Calculated properties

compound; case; theory; remark; result
Al2O3 (amorphous, 7.2 surface F per nm²); "surface Al atom (bonded to F and 3 O, and to N of the adsorbate; 1.5 Å below the adsorbate-free surface's top heavy atom) beside intact adsorbed SiMe3(NMe2), at a coverage of 0.90/nm²"; r2SCAN ΔSCF on r2SCAN+rVV10 geometries; "its lab check passed, but had no case like this; one small patch, and a learned potential made the glass; the surface is metastable, as it has a lower form; its calibration, in a metal, may not carry over; a bond of the surface opens"; Al 2p3/2 BE (vs. E_vac of the adsorbate-free surface, one-point calibration to experiment) 81.72 eV
pristine aluminum (111) substrate; "surface Al atom (bonded to 9 Al, and to Cl of the adsorbate; 0.2 Å above the adsorbate-free surface's top heavy atom; one of 2 alike) beside intact adsorbed SiH2Cl2, at a coverage of 0.91/nm²"; RPBE ΔSCF on r2SCAN+rVV10 geometries; "its lab check passed, but had no case like this; partly dissociated, with a bond stretched by over 18%; at best metastable, as a reacted form is lower"; "EB(Al 2p3/2) (EF = 0, calibrated to one experimental line) 73.07 eV; ΔBE(Al 2p3/2) vs. the substrate peak 0.43 eV"
bare RuAl(110); "surface Al atom (bonded to 6 Ru and 3 Al, and to F of the adsorbate; level with the adsorbate-free surface's top heavy atom) beside reacted SiF4 (split into F3Si (on Ru) and F (on Al and Ru)), coverage 1.00 per nm²"; RPBE ΔSCF on r2SCAN+rVV10 geometries; "its lab check passed, but had no case like this; its calibration, in a metal, may not carry over; other products may be lower"; EB(Al 2p3/2) (EF = 0, calibrated to one experimental line) 72.46 eV
bare NiAl(110); "surface Al atom (bonded to 6 Ni and 4 Al, and to O of the adsorbate; level with the adsorbate-free surface's top heavy atom; one of 2 alike) beside reacted H2O2 (split into 2 × OH (on Al and Ni)), coverage 1.08 per nm²"; RPBE ΔSCF on r2SCAN+rVV10 geometries; "its lab check passed, but had no case like this; its calibration, in a metal, may not carry over; other products may be lower"; EB(Al 2p3/2) (EF = 0, calibrated to one experimental line) 72.94 eV
bare (10-10) face of AlN; "surface Al atom (bonded to H and 3 N; 0.1 Å above the adsorbate-free surface's top heavy atom) beside reacted SiH4 (split into SiH3 (on N) and H (on Al)), at a coverage of 1.08/nm²"; r2SCAN ΔSCF on r2SCAN+rVV10 geometries; "its lab check passed, but had no case like this; its calibration, in a metal, may not carry over; other products may be lower"; Al 2p3/2 BE (vs. E_vac of the adsorbate-free surface, one-point calibration to experiment) 78.03 eV
TiN(111), with a full layer of O in the places of the next N, and H on one O in three; Al atom (bonded to 3 Cl, and to O of the surface) of intact adsorbed AlCl3, coverage 1.08 per nm²; PBEsol ΔSCF on r2SCAN+rVV10 geometries; "its lab check passed, but had no case like this; an idealized termination; its calibration, in a metal, may not carry over"; EB(Al 2p3/2) (EF = 0, calibrated to one experimental line) 75.04 eV
am-Ta2O5 with a surface OH concentration of 4.7 per nm²; "Al atom (in C2H6Al; bonded to 2 C, and to 2 O of the surface) of the adsorbed product of the step O-H* + AlMe3 → O-AlMe2* + CH4, at a coverage of 0.79/nm²"; HSE06 ΔSCF on r2SCAN+rVV10 geometries; "its lab check passed, but had no case like this; one small patch, and a learned potential made the glass; the surface is metastable, as it has a lower form; its calibration, in a metal, may not carry over; the product may have lower forms"; Al 2p3/2 BE (vs. E_vac of the adsorbate-free surface, one-point calibration to experiment) 77.15 eV
clean C54 TiSi2(001) surface; Al atom (bonded to 3 C, and to Si and Ti of the surface) of intact adsorbed AlEt3, at a coverage of 0.64/nm²; r2SCAN ΔSCF on r2SCAN+rVV10 geometries; "its lab check passed, but had no case like this; the thin slab distorts; the surface is metastable, as it has a lower form; its calibration, in a metal, may not carry over"; EB(Al 2p3/2) (EF = 0, calibrated to one experimental line) 72.39 eV
am-SiO2 with a surface OH concentration of 4.1 per nm²; Al atom (bonded to 3 C, and to O of the surface) of intact adsorbed AlEt3, at a coverage of 0.69/nm²; HSE06 ΔSCF on r2SCAN+rVV10 geometries; "its lab check passed, but had no case like this; one small patch, and a learned potential made the glass; the surface is metastable, as it has a lower form; its calibration, in a metal, may not carry over; at best metastable, as a reacted form is lower"; Al 2p3/2 BE (vs. E_vac of the adsorbate-free surface, one-point calibration to experiment) 77.64 eV